1. cubic Y<sub>2</sub>O<sub>3</sub>, diffusion of interstitial cobalt, path: the lowest for long-range travel, charge +1: r²SCAN (remark: the supercell may bias an open shell's anisotropy; not checked against measurements) energy barrier to migration with the cell volume changed hydrostatically by -1.5% 1.125 eV, energy barrier to migration with the cell volume changed hydrostatically by +1.5% 1.049 eV, diffusion barrier with -2% equibiaxial strain applied in the (001) plane (most favourable orientation) 1.074 eV, diffusion barrier with +2% equibiaxial strain applied in the (001) plane (most favourable orientation) 0.982 eV, migration energy at -1% strain under uniaxial stress along [110], most favorable orientation 1.047 eV, migration energy at +1% strain under uniaxial stress along [110], most favorable orientation 1.046 eV